Relaxed structures from a DFT study of a Ge vacancy near the interface of HfO2/SiO2 on Si0.75Ge0.25(001) strained to Si

They can include metastable forms and reference structures, such as a clean host or a free molecule. Learned potentials proposed many of the starting structures, and made any amorphous part.

A periodic cell (Ge21H4Hf33O130Si100, charge -4), relaxed in r2SCAN:
288
Lattice="10.8885 0 0 0 10.8885 0 1.0626 -0.3853 38.1647" pbc="T T T"
O 2.82 2.842 0.123
O 8.221 8.186 0.181
Si 4.029 3.931 0.282
Si 1.971 7.097 0.334
Si 9.434 9.277 0.252
Si 4.046 9.424 0.335
Si 1.57 1.837 0.405
Si 7.481 1.825 0.527
Si 9.12 3.594 0.542
Si 7.133 7.012 0.47
Si 0.208 8.152 1.542
Ge 2.799 0.108 1.569
Si 5.654 2.809 1.644
Si 8.499 0.079 1.669
Si 3.034 5.57 1.719
Ge 5.508 8.2 1.742
Ge 8.259 5.411 1.768
Ge 0.059 2.868 1.873
Si 4.259 1.429 2.977
Si 9.774 6.783 2.997
Si 1.517 9.551 2.991
Ge 6.995 9.653 3.001
Si 9.745 1.33 3.204
Si 6.866 4.124 3.183
Ge 1.51 4.374 3.171
Si 4.196 6.881 3.268
Si 5.584 0.06 4.398
Ge 2.902 2.798 4.412
Ge 8.395 8.189 4.353
Si 0.237 -0.038 4.467
Si 8.323 2.734 4.454
Si 5.591 5.509 4.563
Si 2.664 8.203 4.588
Si 0.175 5.752 4.668
Si 9.998 9.265 5.748
Si 1.596 1.348 5.814
Si 7.011 1.32 5.761
Si 9.735 4.112 5.775
Si 7.057 6.825 5.835
Si 4.255 9.542 5.762
Si 4.164 4.203 5.861
Si 0.839 7.498 6.373
Si 0.223 2.729 7.148
Ge 5.604 2.716 7.14
Ge 8.494 10.739 7.078
Si 2.962 0.002 7.189
Si 8.45 5.472 7.189
Ge 2.693 5.683 7.163
Si 5.648 8.174 7.156
Si 9.993 6.824 8.347
Ge 1.522 9.272 8.256
Si 9.791 1.291 8.48
Si 1.589 4.077 8.544
Ge 7.037 4.085 8.514
Si 4.326 6.764 8.537
Si 7.076 9.469 8.522
Si 4.324 1.324 8.568
Si 8.509 8.085 9.795
Si 11.119 10.727 9.755
Si 5.748 -0.029 9.891
Ge 8.4 2.633 9.9
Si 2.985 2.738 9.879
Si 5.673 5.419 9.918
Si 11.105 5.413 9.893
Ge 2.978 8.166 9.897
Si 1.59 1.272 11.036
Si 9.742 4.057 11.234
Si 7.086 6.781 11.195
Si 4.416 9.508 11.242
Si 4.346 4.065 11.328
Si 1.602 6.756 11.269
Si 9.751 9.474 11.262
Si 7.042 1.29 11.359
Ge 3.009 0.054 12.469
Ge 11.09 2.559 12.458
Si 11.136 8.122 12.629
Si 8.389 -0.096 12.731
Si 5.697 2.68 12.73
Ge 8.376 5.416 12.651
Si 3.007 5.484 12.663
Ge 5.748 8.123 12.674
Ge 1.588 3.99 13.808
Si 1.684 9.54 13.828
Si 9.799 1.256 14.018
Si 9.787 6.794 14.044
Si 4.321 1.287 14.052
Si 7.015 4.058 14.125
Si 4.287 6.856 14.139
Ge 7.081 9.456 14.292
Si 2.661 2.456 15.198
Si 10.956 5.134 15.175
Si 0.581 0.118 15.251
Si 8.734 2.911 15.276
Si 3.296 8.716 15.308
Si 5.099 10.358 15.349
Si 5.875 5.71 15.429
Si 8.297 7.78 15.6
O 1.599 1.318 15.712
O 9.85 4.034 15.756
O 7.106 6.696 15.87
H 0.848 5.717 16.289
O 3.049 3.283 16.543
O 8.18 2.162 16.623
O 11.218 10.183 16.657
H 5.347 -0.116 16.761
O 2.512 8.601 16.785
O 5.154 5.37 16.856
O 8.93 8.033 17.103
Si 1.311 9.314 17.64
Si 7.88 2.675 18.131
Si 2.602 3.345 18.098
O 6.501 3.523 18.052
O 10.057 5.871 18.133
O 1.085 3.95 18.241
Si 5.338 4.628 18.276
O 11.257 8.201 18.342
Si 9.816 7.461 18.351
O 9.249 3.425 18.611
O 2.68 1.861 18.699
O 3.847 4.171 18.759
Si 10.512 4.457 18.806
O 1.984 10.232 18.786
O 7.488 1.438 19.065
O 5.938 5.557 19.455
Si 2.074 0.715 19.653
O 9.053 7.709 19.781
O 0.564 1.212 20.013
O 6.655 10.037 20.096
Si 7.546 0.488 20.367
O 10.692 4.702 20.376
O 9.14 0.188 20.558
O 2.941 0.549 20.991
Si 6.346 5.182 20.989
Si 10.392 0.976 21.191
O 7.79 4.5 21.209
Si 9.195 7.958 21.393
O 4.095 8.151 21.396
Hf 5.923 8.83 21.47
O 5.256 4.125 21.593
O 7.085 1.18 21.738
O 3.215 5.717 21.74
O 6.334 6.633 21.723
O 10.373 8.9 21.78
O 10.01 2.369 21.999
Hf 9.659 4.417 21.983
O 9.307 6.535 22.228
O 7.843 8.525 22.176
O 2.806 3.13 22.293
Si 3.842 4.354 22.323
Si 3.127 7.235 22.322
O 1.626 7.725 22.258
O 11.045 0.241 22.477
O 5.305 10.255 22.746
Hf 3.167 0.963 22.924
O 11.23 4.761 23.272
Hf 0.769 9.193 23.278
Hf 7.564 6.671 23.512
O 2.63 9.957 23.456
Hf 6.594 0.897 23.649
O 4.872 1.958 23.674
O 1.592 1.774 23.87
O 3.612 7.253 23.923
O 3.8 4.589 23.987
O 6.416 5.051 23.988
Hf 10.431 1.514 24.095
O 8.397 2.025 24.13
O 8.809 4.855 24.099
Hf 1.815 3.798 24.277
O 5.984 7.698 24.324
Hf 4.615 9.309 24.576
O 11.45 7.804 24.79
Hf 10.392 6.007 24.855
O 8.762 7.436 24.947
O 6.517 10.211 24.937
O 10.657 10.619 24.918
Hf 4.97 5.979 25.105
O 3.769 0.361 25.241
Hf 7.434 3.626 25.175
O 10.98 3.03 25.394
O 1.356 5.448 25.545
O 6.511 1.75 25.643
Hf 4.477 2.253 25.825
O 2.655 3.057 26.041
O 3.362 8.676 26.047
O 5.525 4.066 26.111
Hf 1.967 7.258 26.284
O 6.687 6.294 26.482
O 3.682 6.074 26.664
O 8.601 9.743 26.71
O 9.877 6.02 26.772
Hf 6.577 -0.269 26.909
Hf 8.313 7.634 26.953
Hf 10.464 10.424 26.959
O 1.53 0.772 27.084
O 7.963 3.762 27.059
O 1.156 9.084 27.134
Hf 3.109 10.396 27.082
O 9.949 1.468 27.221
Hf 0.937 2.678 27.297
O 4.677 1.113 27.532
O 6.651 8.735 27.79
Hf 6.493 4.971 28.03
O 7.227 1.144 28.333
O 1.803 6.812 28.3
O 9.919 7.917 28.274
O 10.367 3.896 28.38
Hf 8.828 2.482 28.519
O 2.229 3.754 28.503
O 4.871 3.791 28.683
Hf 3.371 5.445 28.66
O 8.037 6.123 28.718
Hf 9.971 5.847 28.916
O 5.178 6.448 28.998
O 2.756 9.663 29.064
O 10.557 10.341 29.086
Hf 11.656 8.529 29.188
Hf 5.564 1.931 29.301
Hf 5.761 8.356 29.534
O 0.893 1.865 29.581
O 7.26 3.472 29.561
O 5.371 10.485 29.754
O 3.722 1.515 30.101
O 9.221 1.884 30.442
Hf 2.333 2.962 30.386
O 11.015 6.951 30.357
O 2.87 5.128 30.557
O 7.337 8.174 30.585
Hf 3.589 10.369 30.684
Hf 10.848 0.505 30.77
O 9.51 4.658 30.944
O 4.422 8.515 31.108
O 0.877 9.386 31.102
O 5.816 2.547 31.418
Hf 7.881 3.257 31.534
O 1.929 0.874 31.807
O 1.033 3.709 31.847
Si 7.668 8.426 32.137
Si 10.547 4.51 32.16
O 3.471 3.401 32.27
O 7.061 4.959 32.258
Hf 11.124 7.877 32.327
O 2.366 7.234 32.44
O 9.133 7.888 32.431
O 9.841 0.131 32.49
O 7.418 9.984 32.479
Hf 2.48 5.203 32.625
Si 4.813 2.632 32.699
O 7.766 1.743 32.815
O 11.201 5.822 32.833
O 3.201 9.863 32.906
O 6.475 7.619 32.988
Si 8.358 0.28 33.102
O 4.249 1.152 33.1
O 4.703 5.962 33.114
Hf 4.032 7.973 33.131
Si 2.738 0.502 33.185
O 9.746 3.598 33.275
Si 6.35 5.955 33.276
O 5.41 3.357 34.043
O 11.171 8.725 34.137
O 1.924 0.808 34.518
O 2.429 5.207 34.598
O 8.188 0.082 34.726
O 7.151 5.837 34.698
Si 9.953 3.449 34.925
O 3.392 7.623 35.002
O 11.484 2.909 35.261
O 9.23 7.464 35.44
O 8.77 2.504 35.456
O 3.461 2.583 35.536
O 9.589 4.915 35.491
Si 1.935 1.992 35.638
Si 5.085 2.847 35.574
Si 2.426 6.454 35.626
Si 10.732 8.13 35.559
O 6.16 1.611 35.715
Si 8.442 6.067 35.669
Si 7.765 1.256 35.75
O 11.798 6.965 35.913
O 5.418 3.842 36.828
O 10.778 9.194 36.814
O 1.825 1.333 37.114
O 2.843 5.887 37.097
O 8.091 0.779 37.248
O 7.806 6.018 37.162
H 5.798 9.569 37.291
H 10.688 3.638 37.389
O 3.985 7.953 38.006

A periodic cell (Ge21H4Hf33O130Si100, charge -3, net moment 1 μB), relaxed in r2SCAN:
288
Lattice="10.8885 0 0 0 10.8885 0 1.0626 -0.3853 38.1647" pbc="T T T"
O 2.816 2.843 0.085
O 8.224 8.188 0.141
Si 9.427 9.288 0.236
Si 4.022 3.934 0.271
Si 1.963 7.11 0.336
Si 4.041 9.429 0.325
Si 1.563 1.846 0.393
Si 7.475 1.834 0.522
Si 9.115 3.601 0.532
Si 7.129 7.024 0.455
Si 0.2 8.165 1.535
Ge 2.792 0.113 1.557
Si 5.646 2.813 1.636
Si 8.493 0.084 1.658
Si 3.029 5.573 1.71
Ge 5.506 8.207 1.73
Ge 8.253 5.42 1.753
Ge 0.056 2.877 1.864
Si 4.254 1.431 2.969
Si 9.77 6.788 2.988
Si 1.515 9.556 2.985
Ge 6.994 9.655 2.994
Si 9.744 1.333 3.193
Si 6.864 4.129 3.172
Ge 1.509 4.378 3.168
Si 4.196 6.884 3.258
Ge 8.393 8.19 4.348
Si 5.581 0.061 4.39
Si 8.322 2.735 4.444
Ge 2.9 2.799 4.407
Si 0.234 -0.034 4.462
Si 5.589 5.511 4.555
Si 2.663 8.202 4.58
Si 0.172 5.757 4.663
Si 9.995 9.267 5.743
Si 1.596 1.347 5.811
Si 7.011 1.321 5.754
Si 9.736 4.111 5.768
Si 7.056 6.824 5.83
Si 4.255 9.54 5.755
Si 4.164 4.203 5.856
Si 0.83 7.499 6.383
Si 0.224 2.728 7.145
Ge 5.605 2.715 7.137
Ge 8.492 10.738 7.076
Si 2.964 -0.001 7.184
Si 8.45 5.468 7.184
Ge 2.692 5.679 7.163
Si 5.649 8.172 7.153
Si 9.994 6.816 8.347
Ge 1.527 9.268 8.256
Si 9.795 1.287 8.476
Si 1.593 4.07 8.546
Ge 7.042 4.08 8.514
Si 4.329 6.759 8.534
Si 7.077 9.464 8.522
Si 4.328 1.32 8.566
Si 8.513 8.079 9.796
Si 11.123 10.722 9.754
Si 5.75 -0.034 9.893
Ge 8.406 2.626 9.899
Si 2.989 2.73 9.883
Si 5.676 5.413 9.916
Si 11.11 5.407 9.896
Ge 2.983 8.158 9.897
Si 1.596 1.261 11.039
Si 9.751 4.045 11.236
Si 7.089 6.771 11.197
Si 4.417 9.5 11.244
Si 4.353 4.059 11.331
Si 1.609 6.749 11.272
Si 9.759 9.467 11.264
Si 7.05 1.283 11.359
Ge 3.007 0.037 12.479
Ge 11.104 2.551 12.465
Si 11.144 8.114 12.634
Si 8.399 -0.102 12.733
Si 5.705 2.672 12.73
Ge 8.379 5.399 12.651
Si 3.014 5.478 12.668
Ge 5.752 8.116 12.675
Ge 1.604 3.979 13.82
Si 1.687 9.525 13.854
Si 9.815 1.242 14.024
Si 4.332 1.272 14.047
Si 9.794 6.774 14.037
Si 7.024 4.041 14.135
Si 4.292 6.854 14.145
Ge 7.092 9.447 14.29
Si 2.681 2.438 15.202
Si 10.964 5.121 15.178
Si 0.591 0.11 15.277
Si 8.752 2.895 15.283
Si 3.309 8.715 15.332
Si 5.885 5.704 15.423
Si 5.115 10.351 15.351
Si 8.306 7.762 15.586
O 1.613 1.312 15.727
O 9.861 4.022 15.777
O 7.113 6.686 15.884
H 0.853 5.711 16.291
O 8.223 2.129 16.639
O 3.09 3.235 16.565
O 11.243 10.202 16.708
H 5.363 -0.115 16.763
O 2.544 8.627 16.831
O 5.155 5.368 16.856
O 8.958 8.008 17.092
Si 1.332 9.324 17.681
O 6.524 3.51 18.017
Si 7.898 2.658 18.129
Si 2.634 3.306 18.11
O 10.092 5.846 18.145
O 1.111 3.905 18.249
Si 5.354 4.601 18.252
Si 9.842 7.438 18.331
O 11.274 8.193 18.365
O 9.262 3.405 18.644
O 2.725 1.837 18.755
O 3.871 4.153 18.772
Si 10.541 4.426 18.802
O 1.989 10.214 18.872
O 7.459 1.452 19.093
O 5.977 5.509 19.446
Si 2.113 0.708 19.725
O 9.049 7.668 19.763
O 0.613 1.24 20.087
O 6.695 10.007 20.102
Si 7.572 0.478 20.366
O 10.743 4.68 20.378
O 9.174 0.2 20.505
Si 6.402 5.138 20.968
O 2.958 0.549 21.083
Si 10.39 0.986 21.205
O 7.846 4.493 21.262
Si 9.234 7.934 21.355
Hf 6.019 8.753 21.451
O 5.294 4.119 21.609
O 6.389 6.617 21.661
O 10.413 8.891 21.697
O 7.163 1.122 21.779
O 3.28 5.714 21.866
O 10.011 2.371 22.036
Hf 9.751 4.418 22.001
O 4.155 8.194 22.037
O 9.349 6.537 22.235
O 7.89 8.521 22.174
O 2.849 3.119 22.33
O 1.559 7.645 22.321
Si 3.908 4.317 22.388
O 10.952 0.215 22.516
Si 3.027 7.149 22.542
O 5.462 10.203 22.717
Hf 3.161 1.071 23.026
O 11.298 4.754 23.329
Hf 0.698 9.201 23.272
O 2.574 9.919 23.439
Hf 7.598 6.605 23.479
O 5.03 1.939 23.613
Hf 6.633 0.803 23.669
O 1.497 1.781 23.867
O 6.467 4.999 24
Hf 10.398 1.504 24.127
O 3.882 4.532 24.055
O 8.854 4.848 24.12
O 8.395 1.988 24.155
O 3.356 7.177 24.215
O 5.888 7.597 24.18
Hf 4.435 9.177 24.253
Hf 1.868 3.731 24.393
O 11.454 7.804 24.812
Hf 10.444 5.995 24.895
O 8.718 7.443 24.939
O 10.603 10.573 24.918
O 3.691 0.359 25.137
O 6.17 10.136 25.061
Hf 7.477 3.586 25.178
Hf 5.039 5.932 25.158
O 10.958 3.043 25.454
O 1.378 5.473 25.646
O 6.552 1.671 25.679
Hf 4.464 2.269 25.691
O 5.579 4.04 26.136
O 2.642 3.014 26.189
Hf 2.141 7.322 26.177
O 3.683 8.798 26.163
O 6.668 6.317 26.499
O 3.754 6.046 26.688
O 8.537 9.793 26.685
O 9.777 6.012 26.773
Hf 6.73 -0.196 26.911
Hf 8.271 7.617 26.926
O 1.4 0.769 27.021
O 1.25 9.122 27.025
Hf 10.47 10.4 26.964
Hf 3.006 10.524 27.019
O 7.97 3.778 27.069
O 9.871 1.437 27.231
Hf 0.893 2.714 27.355
O 4.656 0.902 27.467
O 6.434 8.856 27.727
Hf 6.471 4.94 28.05
O 1.92 6.921 28.239
O 9.953 7.993 28.151
O 7.206 1.162 28.364
O 10.332 3.927 28.384
Hf 8.822 2.509 28.537
O 2.149 3.852 28.541
O 4.841 3.743 28.665
Hf 3.359 5.485 28.673
O 8.002 6.2 28.702
Hf 9.928 5.88 28.895
O 5.199 6.43 29.023
O 2.751 9.747 28.996
Hf 0.824 8.537 29.13
O 10.589 10.346 29.061
Hf 5.519 1.91 29.331
O 0.89 1.884 29.531
Hf 5.712 8.372 29.548
O 7.248 3.5 29.56
O 5.345 10.53 29.836
O 3.663 1.538 30.051
O 11.024 6.98 30.269
O 9.236 1.905 30.438
Hf 2.311 3.01 30.386
O 7.333 8.247 30.523
O 2.886 5.162 30.571
Hf 3.532 10.39 30.677
Hf 10.859 0.516 30.753
O 9.491 4.696 30.913
O 0.937 9.393 31.049
O 4.346 8.509 31.058
O 5.796 2.536 31.396
Hf 7.875 3.274 31.544
O 1.902 0.894 31.792
O 1.008 3.73 31.83
Si 10.525 4.542 32.135
Si 7.67 8.44 32.09
O 7.027 4.959 32.235
O 3.457 3.412 32.251
O 9.136 7.89 32.344
Hf 11.132 7.91 32.305
O 9.835 0.113 32.444
O 2.348 7.249 32.438
O 7.416 9.985 32.472
Hf 2.47 5.22 32.636
Si 4.795 2.636 32.687
O 7.767 1.738 32.781
O 11.188 5.857 32.788
O 6.468 7.621 32.913
O 3.17 9.875 32.885
Si 8.361 0.279 33.088
O 4.225 1.153 33.061
O 4.685 5.983 33.105
Hf 4.01 7.989 33.133
Si 2.712 0.514 33.177
O 9.713 3.631 33.24
Si 6.333 5.97 33.254
O 5.402 3.357 34.02
O 11.143 8.748 34.1
O 1.897 0.821 34.503
O 2.413 5.225 34.594
O 8.204 0.098 34.708
O 7.139 5.867 34.667
Si 9.935 3.471 34.904
O 3.375 7.638 34.984
O 11.469 2.928 35.218
O 8.747 2.527 35.416
O 9.21 7.49 35.395
O 3.449 2.59 35.495
O 9.576 4.943 35.453
Si 10.709 8.157 35.537
Si 1.918 2.011 35.626
Si 5.076 2.848 35.563
Si 2.406 6.473 35.627
Si 7.761 1.269 35.737
O 6.151 1.608 35.68
Si 8.428 6.093 35.651
O 11.776 6.988 35.866
O 5.414 3.843 36.807
O 10.766 9.214 36.788
O 1.808 1.357 37.096
O 2.814 5.908 37.09
O 7.795 6.037 37.137
O 8.092 0.801 37.229
H 5.791 9.573 37.277
H 10.668 3.632 37.366
O 3.984 7.954 37.988

A periodic cell (Ge21H4Hf33O130Si100, charge -3, net moment 1 μB), relaxed in r2SCAN:
288
Lattice="10.8885 0 0 0 10.8885 0 1.0626 -0.3853 38.1647" pbc="T T T"
O 2.86 2.782 0.079
O 8.337 8.144 0.118
Si 9.497 9.287 0.232
Si 4.06 3.885 0.257
Si 2.025 7.089 0.333
Si 4.109 9.408 0.347
Si 1.608 1.778 0.377
Si 7.225 7.003 0.443
Si 7.518 1.812 0.532
Si 9.165 3.577 0.547
Si 0.266 8.161 1.538
Ge 2.834 0.07 1.583
Si 5.69 2.791 1.637
Si 8.536 0.059 1.676
Si 3.079 5.526 1.676
Ge 5.631 8.2 1.705
Ge 0.092 2.778 1.845
Ge 8.33 5.413 1.776
Si 4.307 1.394 2.969
Si 9.835 6.814 3.019
Si 1.533 9.537 3.025
Ge 1.567 4.271 3.08
Ge 7.09 9.616 3.055
Si 9.791 1.277 3.237
Si 6.932 4.103 3.166
Si 4.344 6.819 3.156
Si 5.634 0.051 4.398
Ge 2.934 2.748 4.39
Si 2.902 8.194 4.43
Si 8.372 2.729 4.463
Si 5.667 5.484 4.549
Ge 8.509 8.196 4.48
Si 0.248 5.616 4.551
Si 0.245 10.792 4.564
Si 1.608 1.354 5.823
Si 7.004 1.36 5.774
Si 4.25 4.125 5.807
Si 9.746 4.14 5.811
Si 4.288 9.572 5.783
Si 7.073 6.828 5.857
Si 1.472 7.082 5.952
Si 9.968 9.355 6.04
Ge 8.4 -0.054 7.142
Si 2.901 -0.031 7.205
Si 0.21 2.729 7.157
Ge 5.6 2.701 7.166
Ge 2.86 5.527 7.164
Si 8.462 5.525 7.238
Si 5.656 8.194 7.165
Ge 1.261 9.233 8.094
Si 9.877 7.001 8.398
Si 9.736 1.352 8.523
Ge 7.01 4.124 8.514
Si 4.306 6.817 8.546
Si 4.254 1.333 8.56
Si 1.521 4.117 8.551
Si 7.01 9.519 8.572
Ge 2.837 8.199 9.809
Si 11.051 10.75 9.757
Si 5.659 0.006 9.917
Ge 8.344 2.687 9.932
Si 2.92 2.765 9.877
Si 5.625 5.448 9.927
Si 11.024 5.506 9.862
Si 8.387 8.115 9.877
Si 1.518 1.298 11.035
Si 9.703 4.115 11.232
Si 4.296 9.516 11.21
Si 4.29 4.089 11.327
Si 1.542 6.789 11.261
Si 6.984 6.814 11.251
Si 9.683 9.513 11.282
Si 6.986 1.318 11.369
Ge 2.925 0.07 12.47
Ge 11.038 2.598 12.462
Si 11.081 8.157 12.632
Si 5.642 2.706 12.733
Ge 8.319 5.447 12.662
Si 2.949 5.515 12.661
Ge 5.63 8.156 12.689
Si 8.331 -0.062 12.751
Ge 1.546 4.014 13.819
Si 1.62 9.562 13.86
Si 4.265 1.296 14.034
Si 9.757 1.284 14.026
Si 9.739 6.818 14.043
Si 6.968 4.073 14.136
Si 4.211 6.878 14.164
Ge 7.013 9.482 14.293
Si 2.626 2.47 15.196
Si 10.908 5.161 15.177
Si 0.53 0.15 15.285
Si 8.7 2.933 15.283
Si 3.242 8.745 15.336
Si 5.828 5.732 15.423
Si 5.043 10.385 15.357
Si 8.245 7.799 15.589
O 1.554 1.352 15.732
O 9.803 4.065 15.78
O 7.053 6.72 15.878
H 0.803 5.748 16.289
O 8.179 2.159 16.639
O 3.059 3.26 16.558
O 11.185 10.245 16.721
H 5.277 -0.064 16.766
O 2.475 8.654 16.832
O 5.12 5.385 16.864
O 8.897 8.026 17.1
Si 1.272 9.357 17.685
O 6.485 3.521 18.038
Si 7.865 2.677 18.133
Si 2.602 3.327 18.104
O 1.077 3.923 18.237
O 10.056 5.868 18.15
Si 5.319 4.619 18.259
Si 9.791 7.459 18.332
O 11.215 8.227 18.369
O 9.23 3.425 18.644
O 2.699 1.856 18.746
O 3.834 4.174 18.775
Si 10.51 4.445 18.797
O 1.945 10.236 18.876
O 7.442 1.46 19.093
O 5.947 5.529 19.452
Si 2.092 0.73 19.722
O 9.005 7.679 19.771
O 0.599 1.273 20.096
O 6.69 10.012 20.101
Si 7.564 0.485 20.362
O 10.725 4.691 20.373
O 9.167 0.21 20.498
Si 6.393 5.146 20.965
O 2.946 0.562 21.074
Si 10.376 0.997 21.206
O 7.838 4.501 21.252
Si 9.218 7.942 21.36
Hf 6.016 8.756 21.447
O 5.291 4.122 21.607
O 6.387 6.622 21.666
O 10.406 8.891 21.691
O 7.159 1.125 21.778
O 3.276 5.715 21.864
O 9.998 2.378 22.044
Hf 9.741 4.425 21.997
O 4.154 8.195 22.043
O 9.339 6.544 22.238
O 7.881 8.531 22.187
O 2.846 3.122 22.33
O 1.556 7.647 22.316
Si 3.905 4.319 22.386
O 10.937 0.217 22.513
Si 3.022 7.149 22.541
O 5.454 10.207 22.713
Hf 3.161 1.07 23.018
O 11.295 4.756 23.324
Hf 0.693 9.203 23.267
O 2.569 9.922 23.433
Hf 7.592 6.607 23.484
O 5.03 1.939 23.611
Hf 6.631 0.8 23.666
O 1.495 1.778 23.86
O 6.465 4.996 23.997
Hf 10.397 1.504 24.127
O 3.88 4.532 24.053
O 8.852 4.848 24.12
O 8.393 1.984 24.157
O 3.352 7.176 24.214
O 5.884 7.594 24.187
Hf 4.432 9.175 24.248
Hf 1.865 3.73 24.386
O 11.454 7.804 24.807
Hf 10.445 5.994 24.891
O 8.721 7.443 24.94
O 10.608 10.57 24.915
O 3.694 0.354 25.133
O 6.173 10.13 25.055
Hf 7.476 3.584 25.175
Hf 5.038 5.927 25.157
O 10.961 3.042 25.451
O 1.379 5.471 25.641
O 6.551 1.666 25.677
Hf 4.465 2.263 25.687
O 5.58 4.034 26.135
O 2.644 3.013 26.181
Hf 2.142 7.319 26.171
O 3.687 8.793 26.16
O 6.676 6.306 26.496
O 3.756 6.042 26.687
O 8.543 9.79 26.682
O 9.782 6.007 26.771
Hf 6.733 -0.204 26.905
Hf 8.275 7.612 26.925
O 1.408 0.764 27.017
O 1.254 9.116 27.022
Hf 10.477 10.395 26.958
Hf 3.013 10.518 27.016
O 7.975 3.769 27.065
O 9.881 1.432 27.225
Hf 0.902 2.71 27.349
O 4.662 0.894 27.464
O 6.448 8.843 27.721
Hf 6.479 4.932 28.048
O 1.924 6.914 28.236
O 9.957 7.986 28.152
O 7.217 1.154 28.356
O 10.341 3.92 28.381
Hf 8.832 2.501 28.531
O 2.16 3.848 28.536
O 4.85 3.733 28.666
Hf 3.365 5.483 28.67
O 8.008 6.192 28.703
Hf 9.935 5.873 28.89
O 5.21 6.421 29.02
O 2.758 9.738 28.992
Hf 0.83 8.528 29.125
O 10.6 10.34 29.056
Hf 5.533 1.902 29.324
O 0.906 1.879 29.527
Hf 5.736 8.36 29.545
O 7.262 3.492 29.558
O 5.362 10.512 29.825
O 3.681 1.523 30.047
O 11.034 6.969 30.267
O 9.249 1.892 30.432
Hf 2.333 3 30.378
O 7.357 8.243 30.525
O 2.902 5.152 30.57
Hf 10.877 0.507 30.747
Hf 3.551 10.374 30.668
O 9.51 4.677 30.917
O 4.366 8.492 31.05
O 0.95 9.379 31.045
O 5.819 2.515 31.39
Hf 7.895 3.257 31.541
O 1.923 0.877 31.782
O 1.033 3.713 31.827
Si 10.548 4.523 32.134
Si 7.694 8.431 32.093
O 3.483 3.398 32.246
O 7.053 4.941 32.24
O 9.159 7.879 32.349
Hf 11.154 7.895 32.301
O 9.859 0.103 32.44
O 2.373 7.231 32.435
O 7.439 9.974 32.483
Hf 2.492 5.203 32.635
Si 4.818 2.616 32.68
O 7.79 1.726 32.786
O 11.212 5.84 32.784
O 6.492 7.608 32.912
O 3.192 9.855 32.873
Si 8.388 0.268 33.09
O 4.245 1.134 33.053
O 4.715 5.967 33.113
Hf 4.037 7.972 33.124
Si 2.733 0.494 33.165
O 9.748 3.606 33.242
Si 6.364 5.956 33.259
O 5.431 3.329 34.015
O 11.176 8.738 34.094
O 1.918 0.797 34.49
O 2.438 5.215 34.594
O 8.251 0.087 34.712
O 7.181 5.859 34.668
Si 9.973 3.453 34.904
O 3.406 7.631 34.98
O 11.503 2.902 35.226
O 8.779 2.52 35.426
O 9.628 4.931 35.443
O 9.249 7.484 35.397
O 3.481 2.559 35.489
Si 10.747 8.156 35.536
Si 1.951 1.977 35.62
Si 5.109 2.814 35.553
Si 8.478 6.079 35.644
Si 2.437 6.467 35.622
Si 7.802 1.253 35.743
O 6.189 1.58 35.678
O 11.81 6.985 35.87
O 5.445 3.808 36.798
O 10.819 9.222 36.782
O 1.857 1.299 37.081
O 2.85 5.904 37.084
O 7.864 6.007 37.139
O 8.137 0.785 37.236
H 5.831 9.595 37.304
H 10.72 3.601 37.378
O 4.077 7.914 37.999
